Compound & System & Functional & Remark & Result \\
\hline
silicon nitride wet-etch step in which water, aided by H3PO4, cleaves the Si-N bond of the model cluster Si(NHSiH3)(NH2)2-NHSiH3 in aqueous solution & 3 further explicit waters, etchant at 1 mol/L, associative path & PBE0-D3(BJ)/SMD//B3LYP-D4 & this method missed its lab check; probably overstates the barrier, as another protonated group would leave first; ωB97M-V's Si-N barriers are far below those from measured etch rates & activation free energy at 25 °C (largest rise from the reactants or any earlier minimum) 38.9 kJ mol⁻¹; log10 of the Eyring rate constant per bond (s⁻¹) at 25 °C and 1 M etchant 6.0 \\
the aqueous cleavage of the Si-H bond of Si(SiH3)F2-H (a cluster model of silicon) by F⁻ & 3 further explicit waters, etchant at 1 mol/L, an alternative to the lowest path found, associative path & DLPNO-CCSD(T)/CBS//B3LYP-D4 plus ωB97M-V/SMD solvation & this method missed its lab check & activation free energy at 25 °C (largest rise from the reactants or any earlier minimum) 107.5 kJ mol⁻¹ \\
hydrolysis of the Si–H bond of Si(OH)3-H in water & 3 further explicit waters, in pure water, associative path & ωB97M-V/SMD//B3LYP-D4 & this method missed its lab check & activation free energy at 25 °C (largest rise from the reactants or any earlier minimum) 105.9 kJ mol⁻¹; log10(k_Eyring/s⁻¹) per bond at 25 °C in pure water -5.8 \\
Sn–O bond cleavage in Sn(OH)3-OSn(OH)3 (a cluster model of SnO2) by F⁻ in aqueous solution & 6 further explicit waters, etchant at 1 mol/L, a path on which the metal first binds the new group & LC-ωPBE-D3(BJ)/SMD//B3LYP-D4 & this method missed its lab check; rough, as its top isn't a saddle; a lower path may exist; the metal has fewer neighbors than in many solids, so may react far more easily than its film; the metal may hold too few waters; ωB97M-V's barriers on metals are below measured ones; forms with a further bridge, which can be much lower, were left out & activation free energy at 25 °C (largest rise from the reactants or any earlier minimum) 79.1 kJ mol⁻¹; log10 of the Eyring rate constant per bond (s⁻¹) at 25 °C and 1 M etchant -1.1 \\
aqueous cleavage of the Si-O bond of Si(CH2SiH3)(OH)2-OSiH3 (a cluster model of a low-k film or a silane's monolayer) by acid hydrolysis with H3O⁺ & 3 further explicit waters, etchant at 1 mol/L, an alternative to the lowest path found, direct path with no adduct & ωB97M-V/C-PCM//B3LYP-D4 & this method missed its lab check; probably too high, as the hydronium must stay beside the bond & activation free energy at 25 °C (largest rise from the reactants or any earlier minimum) 101.7 kJ mol⁻¹ \\
Si–Si bond scission in Si(GeH3)(SiH3)(OH)-SiH3 (SiGe cluster model) by aqueous F⁻ & 3 further explicit waters, etchant at 1 mol/L, associative path & LC-ωPBE-D3(BJ)/SMD//B3LYP-D4 & this method missed its lab check & activation free energy at 25 °C (largest rise from the reactants or any earlier minimum) 89.8 kJ mol⁻¹; log10 of the Eyring rate constant per bond (s⁻¹) at 25 °C and 1 M etchant -2.9 \\
H2O2-mediated Si–Si oxidation in water at the Si(OH)2-Si edge unit of a Si(100) cluster model (ten-atom Si cage, dangling bonds saturated with hydrogen) & 3 further explicit waters, etchant at 1 mol/L, multistep oxidation & PBE0-D3(BJ)/SMD//B3LYP-D4 & this method missed its lab check & activation free energy at 25 °C (largest rise from the reactants or any earlier minimum) 69.4 kJ mol⁻¹; log10 of the Eyring rate constant per bond (s⁻¹) at 25 °C and 1 M etchant 0.6 \\
aqueous acid attack by H3O⁺ on cluster-modeled GaSb (GaCl2(H2O)-SbH2) with hydrolytic Ga-Sb bond rupture & 3 further explicit waters, etchant at 1 mol/L, hydrolysis & LC-ωPBE-D3(BJ)/SMD//B3LYP-D4 & this method missed its lab check; the metal has fewer neighbors than in many solids, so may react far more easily than its film; the metal may hold too few waters; ωB97M-V's barriers on metals are below measured ones & activation free energy at 25 °C (largest rise from the reactants or any earlier minimum) 73.8 kJ mol⁻¹; log10 of the Eyring rate constant per bond (s⁻¹) at 25 °C and 1 M etchant -0.1 \\
Si–N bond cleavage in Si(NH2)3-N(CH3)SiH3 (a cluster model of SiCN) by H3PO4 in aqueous solution & 3 further explicit waters, etchant at 1 mol/L, associative path & r²SCAN-D4/SMD//B3LYP-D4 & this method missed its lab check; probably overstates the barrier, as another protonated group would leave first; ωB97M-V's Si-N barriers are far below those from measured etch rates & activation free energy at 25 °C (largest rise from the reactants or any earlier minimum) 35.1 kJ mol⁻¹; log10 of the Eyring rate constant per bond (s⁻¹) at 25 °C and 1 M etchant 6.6 \\
H3O⁺-assisted cleavage of the Si–N bond of Si(NH2)2(OH)-NHSiH3 (a Si3N4 model cluster) by HF in water & 3 further explicit waters, etchant at 1 mol/L, its parts already together, an alternative to the lowest path found, associative path & DLPNO-CCSD(T)/CBS//B3LYP-D4 plus ωB97M-V/SMD solvation & this method missed its lab check; ωB97M-V's Si-N barriers are far below those from measured etch rates & activation free energy at 25 °C (largest rise from the reactants or any earlier minimum) 45.4 kJ mol⁻¹ \\
B–O bond scission in aqueous B(OH)2-OB(OH)2, a molecular model of B2O3, by H2O with the aid of H3PO4 & 3 further explicit waters, etchant at 1 mol/L, associative path & PBE0-D3(BJ)/SMD//B3LYP-D4 & this method missed its lab check & activation free energy at 25 °C (largest rise from the reactants or any earlier minimum) 44.2 kJ mol⁻¹; log10 of the Eyring rate constant per bond (s⁻¹) at 25 °C and 1 M etchant 5.1 \\
aqueous oxidation of the Si-H bond of Si(AsH2)(SiH3)(OH)-H (a cluster model of silicon with arsenic) by HO2⁻ & 3 further explicit waters, etchant at 1 mol/L, multistep oxidation & r²SCAN-D4/SMD//B3LYP-D4 & this method missed its lab check & activation free energy at 25 °C (largest rise from the reactants or any earlier minimum) 33.5 kJ mol⁻¹; log10 of the Eyring rate constant per bond (s⁻¹) at 25 °C and 1 M etchant 6.9 \\